Simulation summary

With HISS, we obtain for a near-interfacial As DB site (backed by one In and two Ga) with chlorine added to it in the Al₂O₃/In₀.₅Ga₀.₅As(110) heterostructure (distance into In₀.₅Ga₀.₅As from interface 1: 0.6 Å (upper (110) face of In₀.₅Ga₀.₅As, Al₂O₃ overlayer)) (remark: one site in one model; a lower structure may be missing; the passivant doesn't stay bonded at the defect; the defect moves or rebonds away from this site; its depth differs with its charge; the same calculation in HSE06 missed its lab check) a 0/-1 trap level above the In₀.₅Ga₀.₅As valence band edge of 0.21 eV and a -1/-2 trap level above the In₀.₅Ga₀.₅As valence band edge of 0.48 eV.